Crystal  System  Theory  Remark  Result
the gas-phase reaction HfCp2Cl2 + cyclo[OSiH2OSiH2] → Hf(OSiH2OSiH2Cl)Cp2Cl  second reactant: a molecular model of a siloxane ring of two Si; surface modeled: silica  PBE0-D3(BJ)//ωB97X-D3(BJ)  not checked against measurements  H(TS) − H(separated reactants) at 298 K on the singlet (S = 0) surface -20.7 kJ mol⁻¹
gas-phase reaction SiI3OH → SiI2O + HI  -  RPBE//PBE0-D3(BJ)  the same calculation in ωB97M-V missed its lab check on main-group barriers; the saddle lies below the separated products  single-step activation enthalpy at 298 K 189.7 kJ mol⁻¹
the gas-phase oxidative addition Ir(acac)(CO)2 + HI → IrH(acac)I(CO)2  acac: acetylacetonate  PW6B95-D3(BJ)//ωB97X-D3(BJ)  the same calculation in ωB97M-V missed its lab check on activation energies  H(TS) − H(separated reactants) at 298 K on the singlet (S = 0) surface 25.2 kJ mol⁻¹
gas-phase abstraction Ru(C6H6)(chd) + H → Ru(cyclo[CH2CHCHCHCHCH])(C6H6) + H2  chd: 1,3-cyclohexadiene  PW6B95-D3(BJ)//ωB97X-D3(BJ)  the same calculation in ωB97M-V missed its lab check on activation energies  activation enthalpy at 298 K relative to the separated reactants on the doublet surface 3.4 kJ mol⁻¹
gas-phase reaction MoCl5 + Si(OCH3)(OSiH3)3 → Mo(CH3O)Cl4 + SiCl(OSiH3)3  second reactant: a molecular model of a methoxy group; surface modeled: silica  PW6B95-D3(BJ)//ωB97X-D3(BJ)  not checked against measurements  activation enthalpy at 298 K relative to the separated reactants on the doublet surface 20.9 kJ mol⁻¹
gas-phase reaction W(NEtMe)5 → WH(NEtMe)4 + MeN=CHMe  -  ωB97M(2)//PBE0-D3(BJ)  not checked against measurements; the saddle lies below the separated products  single-step enthalpy barrier at 298 K 108.8 kJ mol⁻¹
gas-phase reaction AsH3 + HF → AsH2F + H2  -  CCSD(T)//PBE0-D3(BJ)  not checked against measurements; the barrier from the reactants' complex may be much higher  ΔH‡ (298 K), one step, relative to separated reactants 243.0 kJ mol⁻¹
gas-phase reaction InH2(SMe) → InH + MeSH  -  CCSD(T)//PBE0-D3(BJ)  not checked against measurements  single-step enthalpy barrier at 298 K 180.4 kJ mol⁻¹
gas-phase silyl group transfer between CrO2Cl2 and SiH4 producing CrO2(SiH3)Cl and HCl  -  CCSD(T)//ωB97X-D3(BJ)  not checked against measurements; a large T1 diagnostic; a lower saddle may exist; its basis overbinds saddles with such heavy atoms, so the barrier is probably too low  H(TS) − H(separated reactants) at 298 K on the singlet (S = 0) surface 134.4 kJ mol⁻¹
the gas-phase reaction Hf(NMe2)3(OtBu) → Hf(NMe2)3(OH) + Me2C=CH2  -  ωB97M(2)//PBE0-D3(BJ)  not checked against measurements  single-step enthalpy barrier at 298 K 257.1 kJ mol⁻¹
gas-phase reaction C6H5NH2 + cyclo[OSiH2OSiH2OSiH2OSiH2] → C6H5NHSiH2OSiH2OSiH2OSiH2OH  second reactant: a molecular model of a siloxane ring of four Si; surface modeled: silica  PBE0-D3(BJ)//ωB97X-D3(BJ)  not checked against measurements  H(TS) − H(separated reactants) at 298 K on the singlet (S = 0) surface 115.6 kJ mol⁻¹
gas-phase ligand exchange MoH2Cp2 + SiH2Cl2 → MoHCp2Cl + SiH3Cl  -  PW6B95-D3(BJ)//ωB97X-D3(BJ)  not checked against measurements  H(TS) − H(separated reactants) at 298 K on the singlet (S = 0) surface 116.7 kJ mol⁻¹
the gas-phase reaction ZnMe(iPr) → ZnHMe + propene  -  r²SCAN-D4//PBE0-D3(BJ)  not checked against measurements  single-step enthalpy barrier at 298 K 174.4 kJ mol⁻¹
gas-phase reaction SiMeCl3 + H2O → SiCl3(OH) + CH4  -  ωB97M-V//PBE0-D3(BJ) in PySCF  not checked against measurements; the barrier from the reactants' complex may be much higher  ΔH‡ (298 K), one step, relative to separated reactants 184.7 kJ mol⁻¹
RhCl(CO)2 + H2O → RhH(OH)Cl(CO)2 (gas phase, oxidative addition)  -  r²SCAN-D4//ωB97X-D3(BJ)  the same calculation in ωB97M-V missed its lab check on activation energies  H(TS) − H(separated reactants) at 298 K on the singlet (S = 0) surface 41.4 kJ mol⁻¹
gas-phase reaction Cu(dmap)2 → Cu(CH3N(CH2)CH2CH(CH3)O) + Hdmap  Hdmap: 1-dimethylamino-2-propanol, dmap: 1-dimethylamino-2-propoxide  r²SCAN-D4//PBE0-D3(BJ)  the same calculation in ωB97M-V missed its lab check on main-group barriers; the saddle lies below the separated products  single-step activation enthalpy at 298 K 179.8 kJ mol⁻¹
gas-phase abstraction Ru(Me-amd)2(CO)2 + H → Ru(CH3NC(CH2)NCH3)(Me-amd)(CO)2 + H2  Me-amd: N,N'-dimethylacetamidinate  PW6B95-D3(BJ)//ωB97X-D3(BJ)  the same calculation in ωB97M-V missed its lab check on activation energies  activation enthalpy at 298 K relative to the separated reactants on the doublet surface 20.7 kJ mol⁻¹
the gas-phase reaction InH2(tBu) → InH3 + Me2C=CH2  -  CCSD(T)//PBE0-D3(BJ)  not checked against measurements  single-step enthalpy barrier at 298 K 150.5 kJ mol⁻¹
gas-phase reaction GeH3(vinyl) → GeH4 + C2H2  -  PBE0-D3(BJ)  not checked against measurements  single-step enthalpy barrier at 298 K 373.8 kJ mol⁻¹; one-step activation entropy at 298 K and 1 bar 11 J/(mol K)
the gas-phase reaction GeEt4 + HF → GeEt3F + C2H6  -  CCSD(T)//PBE0-D3(BJ)  not checked against measurements; the barrier from the reactants' complex may be much higher  ΔH‡ (298 K), one step, relative to separated reactants 157.6 kJ mol⁻¹
the gas-phase reaction Mn(iPr-amd)2 + NH3 → Mn(NH2)(iPr-amd) + HiPr-amd  iPr-amd: N,N'-diisopropylacetamidinato  ωB97M-V//PBE0-D3(BJ)  not checked against measurements; the saddle lies below the separated products; the reactants first form a complex; the barrier from the reactants' complex may be much higher  ΔH‡ (298 K), one step, relative to separated reactants -11.0 kJ mol⁻¹; one-step Gibbs free energy barrier at 298 K and 1 bar relative to the separated reactants 40 kJ mol⁻¹; one-step Gibbs free energy barrier at 500 K and 1 bar relative to the separated reactants 75 kJ mol⁻¹; one-step Gibbs free energy barrier at 700 K and 1 bar relative to the separated reactants 108 kJ mol⁻¹
gas-phase reaction Ru(EtCp)(dmpd) + Si(OH)4 → Ru(OSi(OH)3)(dmpd) + EtCpH  second reactant: a molecular model of a silanol, in a model with no Si-H; surface modeled: silica; EtCpH: 1-ethylcyclopentadiene, dmpd: 2,4-dimethylpentadienyl  r²SCAN-D4//ωB97X-D3(BJ)  not checked against measurements; the saddle lies below the separated products; part of the path wasn't followed, so the barrier may be higher  H(TS) − H(separated reactants) at 298 K on the singlet (S = 0) surface 113.5 kJ mol⁻¹
gas-phase reaction ZnCl(NEtMe) → ZnCl(NHMe) + C2H4  -  r²SCAN-D4//PBE0-D3(BJ)  not checked against measurements  single-step enthalpy barrier at 298 K 252.2 kJ mol⁻¹
gas-phase reaction GaH2(CF3) → GaH + CHF3  -  ωB97M-V//PBE0-D3(BJ)  not checked against measurements  single-step enthalpy barrier at 298 K 255.8 kJ mol⁻¹; ΔG‡ (298 K, 1 bar), one step 253 kJ mol⁻¹; ΔG‡ (500 K, 1 bar), one step 252 kJ mol⁻¹; ΔG‡ (700 K, 1 bar), one step 251 kJ mol⁻¹
the gas-phase reaction Zn(NEt2)2 → Zn(NHEt)(NEt2) + C2H4  -  PBE0-D3(BJ)  not checked against measurements  single-step enthalpy barrier at 298 K 257.7 kJ mol⁻¹; one-step activation entropy at 298 K and 1 bar 13 J/(mol K)
gas-phase oxidative addition MoCp2 + SiH4 → MoH(SiH3)Cp2  -  r²SCAN-D4//ωB97X-D3(BJ)  the same calculation in ωB97M-V missed its lab check on activation energies; spin-contaminated  H(TS) − H(separated reactants) at 298 K on the singlet (S = 0) surface 29.9 kJ mol⁻¹
the gas-phase reaction ZnMe(nPr) → ZnHMe + propene  -  PBE0-D3(BJ)  not checked against measurements  single-step enthalpy barrier at 298 K 179.3 kJ mol⁻¹; one-step activation entropy at 298 K and 1 bar -6 J/(mol K)
gas-phase reaction HfCp2Cl2 + HOSiH2OSiH2OH → Hf(OSiH2OSiH2OH)Cp2Cl + HCl  path: proton relay through the neighboring OH; second reactant: a molecular model of a pair of neighbouring silanols; surface modeled: silica  PBE0-D3(BJ)//ωB97X-D3(BJ)  not checked against measurements; the direct proton transfer may be lower  H(TS) − H(separated reactants) at 298 K on the singlet (S = 0) surface 4.6 kJ mol⁻¹
gas-phase reaction SbI3 + NH3 → SbI2(NH2) + HI  -  PBE0-D3(BJ)//ωB97M-V  not checked against measurements; the saddle lies below the separated products; the barrier from the reactants' complex may be much higher  ΔH‡ (298 K), one step, relative to separated reactants 66.0 kJ mol⁻¹
the gas-phase protolysis SiF4 + HI → SiF3I + HF  -  ωB97M-V//ωB97X-D3(BJ)  this method missed its lab check on activation energies  H(TS) − H(separated reactants) at 298 K on the singlet (S = 0) surface 174.7 kJ mol⁻¹
the gas-phase reaction Si(CH3)3(N(C(CH3)(NCH(CH3)2))(CH(CH3)2)) → Si(CH3)3(N(C(CH3)(NH))(CH(CH3)2)) + CH3CHCH2  -  r²SCAN-D4//PBE0-D3(BJ)  the same calculation in ωB97M-V missed its lab check on main-group barriers  single-step activation enthalpy at 298 K 250.1 kJ mol⁻¹
the gas-phase reaction Al(N(CH3)2)2(CH3O) → AlH(N(CH3)2)2 + HCHO  -  rev-vdW-DF2//PBE0-D3(BJ)  the same calculation in ωB97M-V missed its lab check on main-group barriers; the saddle lies below the separated products  single-step activation enthalpy at 298 K 187.9 kJ mol⁻¹